Calculated properties

## RbLiMnSe2 (I-4m2, #119)
r2SCAN meta-GGA results
mean spins with what they induce (Mn): 4.84 μB

## Mn(BF4)2 (C2/m, #12)
r2SCAN+U+rVV10 results
mean spins with what they induce (Mn): 5 μB

## Ag2MnSnS4 (I-42m)
r2SCAN meta-GGA results
mean spins with what they induce (Mn): 5 μB

## NbSI (F-43m, #216)
r2SCAN meta-GGA results
mean spins with what they induce (Nb): 0.50 μB

## FeIn2SbO7 (Imma, #74)
r2SCAN meta-GGA results
mean spins with what they induce (Fe): 4.89 μB

## Hg3MoSe2F6 (P-1, #2)
r2SCAN+U results
remark: Some of its fitted couplings may be false, so none of these values can be relied on
mean spins with what they induce (Mo): 2 μB

## YCo3ZnB (P6/mmm)
r2SCAN meta-GGA results
mean spins with what they induce (Co): 0.73 μB

## Ca2CuRh3O8 (Cm)
r2SCAN+U results
mean spins with what they induce (Cu): 1.2 μB